DFT results

Task: estimate the r2SCAN meta-GGA result for AlB2BiO6 [C2, no. 5].
Answer: shear modulus G 20.4 GPa, modulus of elasticity in tension 49.7 GPa, Poisson's ratio ν 0.22, density 4.35 g cm⁻³, bulk modulus 11.7 GPa and elastic anisotropy (universal index) 20

Task: estimate the r2SCAN meta-GGA result for Pd$_{2}$ZrSi [Cmcm, orthorhombic].
Answer: shear modulus G 71.7 GPa, modulus of elasticity in tension 190 GPa, Poisson's ratio ν 0.32, density 8.60 g cm⁻³, bulk modulus 179 GPa and elastic anisotropy (universal index) 0.39

Q: What does r2SCAN meta-GGA give for ZrNiPtZn [I$\bar{4}$m2, tetragonal]?
A: The shear modulus G is 42.7 GPa, the modulus of elasticity in tension is 118 GPa, the Poisson's ratio ν is 0.38, the density is 11.2 g cm⁻³, the bulk modulus is 163 GPa and the elastic anisotropy (universal index) is 2.8.

Task: estimate the r2SCAN meta-GGA result for PbZrS$_{3}$ [Pnma, orthorhombic].
Answer: shear modulus G 19.3 GPa, modulus of elasticity in tension 48.2 GPa, Poisson's ratio ν 0.25, density 5.32 g cm⁻³, bulk modulus 29.7 GPa and elastic anisotropy (universal index) 1.2

Q: What does r2SCAN meta-GGA give for MgCoGa2 [P21/c]?
A: The shear modulus G is 61.8 GPa, the modulus of elasticity in tension is 153 GPa, the Poisson's ratio ν is 0.24, the density is 6.22 g cm⁻³, the bulk modulus is 97.7 GPa and the elastic anisotropy (universal index) is 0.20.

Task: estimate the r2SCAN meta-GGA result for SrAlSiH [P3m1, trigonal].
Answer: shear modulus G 44.4 GPa, modulus of elasticity in tension 105 GPa, Poisson's ratio ν 0.19, density 3.12 g cm⁻³, bulk modulus 51.8 GPa and elastic anisotropy (universal index) 0.86

Q: What does r2SCAN meta-GGA give for InIr$_{2}$O$_{6}$ [P2$_{1}$/m, monoclinic]?
A: The shear modulus G is 83.5 GPa, the modulus of elasticity in tension is 219 GPa, the Poisson's ratio ν is 0.31, the density is 9.56 g cm⁻³, the bulk modulus is 189 GPa and the elastic anisotropy (universal index) is 0.46.

Q: What does r2SCAN meta-GGA give for VSi [P213]?
A: The shear modulus G is 85.5 GPa, the modulus of elasticity in tension is 223 GPa, the Poisson's ratio ν is 0.30, the density is 5.02 g cm⁻³, the bulk modulus is 189 GPa and the elastic anisotropy (universal index) is 0.05.

Q: What does r2SCAN meta-GGA give for MgNi$_{2}$Sn$_{4}$ [R$\bar{3}$m, rhombohedral]?
A: The shear modulus G is 42.2 GPa, the modulus of elasticity in tension is 107 GPa, the Poisson's ratio ν is 0.27, the density is 7.13 g cm⁻³, the bulk modulus is 76.0 GPa and the elastic anisotropy (universal index) is 0.18.

Task: estimate the r2SCAN+rVV10 result for ordered In$_{0.75}$Al$_{0.25}$Sb [P$\bar{4}$3m, cubic].
Answer: shear modulus G 24.5 GPa, modulus of elasticity in tension 62.8 GPa, Poisson's ratio ν 0.28, density 5.37 g cm⁻³, bulk modulus 48.6 GPa and elastic anisotropy (universal index) 0.56

Task: estimate the r2SCAN meta-GGA result for Pt5In [C2/m].
Answer: shear modulus G 56.8 GPa, modulus of elasticity in tension 158 GPa, Poisson's ratio ν 0.39, density 19 g cm⁻³, bulk modulus 233 GPa and elastic anisotropy (universal index) 0.38

Q: What does r2SCAN+rVV10 give for Au$_{2}$SiTe$_{3}$ [Cc, monoclinic]?
A: The shear modulus G is 16.4 GPa, the modulus of elasticity in tension is 41.8 GPa, the Poisson's ratio ν is 0.27, the density is 8.00 g cm⁻³, the bulk modulus is 29.3 GPa and the elastic anisotropy (universal index) is 0.80.

Task: estimate the r2SCAN meta-GGA result for RbAlBP$_{2}$O$_{8}$(OH) [P2$_{1}$/c, monoclinic].
Answer: shear modulus G 36.2 GPa, modulus of elasticity in tension 88.8 GPa, Poisson's ratio ν 0.23, density 3.07 g cm⁻³, bulk modulus 46.2 GPa and elastic anisotropy (universal index) 2.2

Q: What does r2SCAN meta-GGA give for ZnGaAlS$_{4}$ [I$\bar{4}$, tetragonal]?
A: The shear modulus G is 31.5 GPa, the modulus of elasticity in tension is 78.3 GPa, the Poisson's ratio ν is 0.25, the density is 3.29 g cm⁻³, the bulk modulus is 51.1 GPa and the elastic anisotropy (universal index) is 0.97.

Q: What does r2SCAN meta-GGA give for ordered CuIn$_{0.5}$Al$_{0.5}$S$_{2}$ [I$\bar{4}$2m, tetragonal]?
A: The shear modulus G is 32.0 GPa, the modulus of elasticity in tension is 84.9 GPa, the Poisson's ratio ν is 0.33, the density is 4.19 g cm⁻³, the bulk modulus is 81.4 GPa and the elastic anisotropy (universal index) is 0.92.

Q: What does r2SCAN meta-GGA give for AgZnAl14 [Amm2]?
A: The shear modulus G is 34.9 GPa, the modulus of elasticity in tension is 93.0 GPa, the Poisson's ratio ν is 0.33, the density is 3.58 g cm⁻³, the bulk modulus is 91.9 GPa and the elastic anisotropy (universal index) is 0.10.

Task: estimate the r2SCAN meta-GGA result for ScCrCo$_{2}$Sb$_{2}$ [Pmn2$_{1}$, orthorhombic].
Answer: shear modulus G 63.4 GPa, modulus of elasticity in tension 156 GPa, Poisson's ratio ν 0.23, density 7.13 g cm⁻³, bulk modulus 96.5 GPa and elastic anisotropy (universal index) 0.03

Task: estimate the r2SCAN meta-GGA result for BaMnPF [P4/nmm].
Answer: shear modulus G 35.1 GPa, modulus of elasticity in tension 87.6 GPa, Poisson's ratio ν 0.25, density 4.87 g cm⁻³, bulk modulus 57.3 GPa and elastic anisotropy (universal index) 0.24

Q: What does r2SCAN meta-GGA give for Ca$_{6}$Sb$_{2}$ON [Fm$\bar{3}$m, cubic]?
A: The shear modulus G is 47.0 GPa, the modulus of elasticity in tension is 113 GPa, the Poisson's ratio ν is 0.20, the density is 3.83 g cm⁻³, the bulk modulus is 62.6 GPa and the elastic anisotropy (universal index) is 0.10.

Task: estimate the r2SCAN meta-GGA result for Zr$_{8}$Rh$_{3}$Ag [P4/mmm, tetragonal].
Answer: shear modulus G 51.2 GPa, modulus of elasticity in tension 136 GPa, Poisson's ratio ν 0.33, density 8.01 g cm⁻³, bulk modulus 130 GPa and elastic anisotropy (universal index) 0.17

Q: What does r2SCAN meta-GGA give for Ba$_{2}$Zn$_{2}$ClF$_{7}$ [P2$_{1}$/m, monoclinic]?
A: The shear modulus G is 28.6 GPa, the modulus of elasticity in tension is 74.9 GPa, the Poisson's ratio ν is 0.31, the density is 5.02 g cm⁻³, the bulk modulus is 64.4 GPa and the elastic anisotropy (universal index) is 0.44.

Q: What does r2SCAN+rVV10 give for CsAuTe3 [C2/c]?
A: The shear modulus G is 7.3 GPa, the modulus of elasticity in tension is 19.3 GPa, the Poisson's ratio ν is 0.32, the density is 6.31 g cm⁻³, the bulk modulus is 17.3 GPa and the elastic anisotropy (universal index) is 2.8.

Task: estimate the r2SCAN+rVV10 result for ordered YSb$_{0.75}$P$_{0.25}$ [Cmmm, orthorhombic].
Answer: shear modulus G 45.3 GPa, modulus of elasticity in tension 112 GPa, Poisson's ratio ν 0.24, density 5.62 g cm⁻³, bulk modulus 71.0 GPa and elastic anisotropy (universal index) 0.90

Q: What does r2SCAN meta-GGA give for TmNiAl2 [Cmcm]?
A: The shear modulus G is 67.1 GPa, the modulus of elasticity in tension is 166 GPa, the Poisson's ratio ν is 0.23, the density is 6.86 g cm⁻³, the bulk modulus is 102 GPa and the elastic anisotropy (universal index) is 0.56.

Task: estimate the r2SCAN meta-GGA result for Sc$_{8}$HfZr$_{2}$ [C2/m, monoclinic].
Answer: shear modulus G 29.0 GPa, modulus of elasticity in tension 74.6 GPa, Poisson's ratio ν 0.29, density 4.47 g cm⁻³, bulk modulus 58.5 GPa and elastic anisotropy (universal index) 1.2

Task: estimate the r2SCAN meta-GGA result for MgHf3Ru4 [P4/mmm].
Answer: shear modulus G 93.5 GPa, modulus of elasticity in tension 239 GPa, Poisson's ratio ν 0.28, density 12.2 g cm⁻³, bulk modulus 178 GPa and elastic anisotropy (universal index) 0.28

Task: estimate the r2SCAN meta-GGA result for CoIr$_{2}$Zn [R3m, rhombohedral].
Answer: shear modulus G 120 GPa, modulus of elasticity in tension 312 GPa, Poisson's ratio ν 0.30, density 15.8 g cm⁻³, bulk modulus 254 GPa and elastic anisotropy (universal index) 0.61

Q: What does r2SCAN meta-GGA give for M'-fergusonite HoTaO$_{4}$?
A: The shear modulus G is 78.8 GPa, the modulus of elasticity in tension is 204 GPa, the Poisson's ratio ν is 0.29, the density is 9.39 g cm⁻³, the bulk modulus is 158 GPa and the elastic anisotropy (universal index) is 0.34.

Task: estimate the r2SCAN meta-GGA result for Zr$_{5}$Zn [C2/m, monoclinic].
Answer: shear modulus G 34.8 GPa, modulus of elasticity in tension 93.1 GPa, Poisson's ratio ν 0.34, density 6.73 g cm⁻³, bulk modulus 94.0 GPa and elastic anisotropy (universal index) 1.4

Q: What does r2SCAN+U give for NaFeO2 [P41212]?
A: The shear modulus G is 22.5 GPa, the modulus of elasticity in tension is 61.0 GPa, the Poisson's ratio ν is 0.36, the density is 3.31 g cm⁻³, the bulk modulus is 64.9 GPa and the elastic anisotropy (universal index) is 2.4.
In experiments on NaFeO2 (phase not stated), the density is 4.05 g/cm³.

Task: estimate the r2SCAN meta-GGA result for Sr2Ru2As2N [C2/m].
Answer: shear modulus G 42.4 GPa, modulus of elasticity in tension 109 GPa, Poisson's ratio ν 0.28, density 6.49 g cm⁻³, bulk modulus 80.6 GPa and elastic anisotropy (universal index) 0.77

Q: What does r2SCAN meta-GGA give for AgCuF$_{6}$ [P312, trigonal]?
A: The shear modulus G is 37.6 GPa, the modulus of elasticity in tension is 96.5 GPa, the Poisson's ratio ν is 0.29, the density is 5.00 g cm⁻³, the bulk modulus is 73.5 GPa and the elastic anisotropy (universal index) is 1.2.